First-principles data

Task: estimate the r2SCAN+U result for MnCrO4 in I41md.
Answer: largest atomic moment 2.66 μB, magnetisation 1.04 T, size of the spin polarisation at Fermi level 100 % and lead of parallel spins over the best other order 24.8 meV per magnetic atom
When Mn0.5Cr0.5O2 (alloy, orthorhombically distorted rutile, CaCl2 type, Pnnm) is measured, the saturation moment per atom is 0.107 μB.

Task: estimate the r2SCAN+rVV10 result for Li₂MnSe₄Sn in Pmn2₁, No. 31.
Answer: largest atomic moment 4.28 μB, magnetisation 0.00 T and lead of parallel spins over the best other order -7 meV per magnetic atom

Q: What does r2SCAN meta-GGA give for LiO₂Ti in I4₁/amd, No. 141?
A: The largest atomic moment is 0.29 μB, the magnetisation is 0.00 T and the lead of parallel spins over the best other order is -5 meV per magnetic atom.

Task: estimate the r2SCAN+U result for CoF₆Fr₂Rb in Fm3̄m, No. 225 (remark: the magnetic order is undecided).
Answer: largest atomic moment 3.16 μB, magnetisation 0.00 T and lead of parallel spins over the best other order 0.0 meV per magnetic atom

Q: What does r2SCAN+U give for Cl₆CrCs₂Ti in P2₁/c, No. 14 (remark: the magnetic order is undecided)?
A: The largest atomic moment is 3.42 μB, the magnetisation is 0.08 T and the lead of parallel spins over the best other order is -105 meV per magnetic atom.

Task: estimate the r2SCAN+U result for FeInO₅Sr₂ in Ima2, No. 46.
Answer: largest atomic moment 3.89 μB, magnetisation 0.00 T and lead of parallel spins over the best other order -208 meV per magnetic atom

Q: What does r2SCAN+U give for CoF₆Mn₂ in P2/m, No. 10?
A: The largest atomic moment is 4.27 μB, the magnetisation is 0.72 T and the lead of parallel spins over the best other order is -19 meV per magnetic atom.

Task: estimate the r2SCAN meta-GGA result for O₇U₄ in P4̄3m, No. 215.
Answer: largest atomic moment 1.92 μB, magnetisation 0.71 T, size of the spin polarisation at Fermi level 95 % and lead of parallel spins over the best other order 42 meV per magnetic atom

Q: What does r2SCAN+U give for Cr₂CsF₅ in C2/m, No. 12?
A: The largest atomic moment is 3.16 μB, the magnetisation is 0.34 T and the lead of parallel spins over the best other order is -57 meV per magnetic atom.

Q: What does r2SCAN+U give for DyO₆SrV₂ in P1̄, No. 2 (remark: 4f moments left out)?
A: The largest atomic moment is 1.39 μB, the magnetisation is 0.00 T and the lead of parallel spins over the best other order is -1.9 meV per magnetic atom.

Task: estimate the r2SCAN+rVV10 result for GdFeSi in P4/nmm.
Answer: largest atomic moment 7.27 μB, magnetisation 1.15 T, size of the spin polarisation at Fermi level 1 % and lead of parallel spins over the best other order -21 meV per magnetic atom
Measurements on GdFeSi (P4/nmm) find a saturation moment per atom of 2.37 μB (PbFCl type).

Q: What does r2SCAN meta-GGA give for Ce₂Ge₅Pt₃ in Ibam, No. 72 (remark: the magnetic order is undecided)?
A: The largest atomic moment is 0.98 μB, the magnetisation is 0.00 T, the size of the spin polarisation at Fermi level is 0.0 % and the lead of parallel spins over the best other order is -3 meV per magnetic atom.

Q: What does DFT (PBE) give for Al₃Eu₂Lu₄Zn₃ in I4/mmm, No. 139?
A: The largest atomic moment is 6.79 μB, the magnetisation is 0.00 T, the size of the spin polarisation at Fermi level is 0.0 % and the lead of parallel spins over the best other order is -8 meV per magnetic atom.

Task: estimate the r2SCAN+U+rVV10 result for Br₅Mn₄N in P3̄m1, No. 164.
Answer: largest atomic moment 4.54 μB and magnetisation 0.00 T

Q: What does r2SCAN meta-GGA give for CrSi₃Zr₄ in I4/mcm, No. 140?
A: The largest atomic moment is 2.76 μB, the magnetisation is 0.00 T, the size of the spin polarisation at Fermi level is 0.0 % and the lead of parallel spins over the best other order is -229 meV per magnetic atom.

Task: estimate the r2SCAN meta-GGA result for CoFe₅Mn₄ in P4mm, No. 99.
Answer: largest atomic moment 3.70 μB